DFT results

compound; case; theory; remark; lower bound on the uptake rate on Cu(111) relative to that on SiOCH at 150 °C, as log10; lower bound on the uptake rate on Cu(111) relative to that on SiOCH at 250 °C, as log10; lower bound on the uptake rate on Cu(111) relative to that on SiOCH at 350 °C, as log10; upper limit of log10 of the uptake rate on Cu(111) over that on SiOCH at 150 °C; upper limit of log10 of the uptake rate on Cu(111) over that on SiOCH at 250 °C; upper limit of log10 of the uptake rate on Cu(111) over that on SiOCH at 350 °C
clean Cu(111) vs. SiOCH modelled as methylated a-SiO2 with 2.8 Si-CH3/nm² and 1.4 OH/nm²; initial uptake of (cyclopentadienyl)trimethoxohafnium with no inhibitor, precursor partial pressure 10 Pa; transition-state theory on rev-vdW-DF2//r2SCAN+rVV10 (no better than guessing on published processes); "this method missed its lab check on sticking probabilities; first steps on ideal surfaces, not a film's selectivity; one patch of a glass that a learned potential made; the limits are for a further step that takes 1 s or no time; the slab may have a lower form; this approach missed its lab check on selectivity"; -7.1; -7.8; -8.1; -6.0; -4.7; -3.9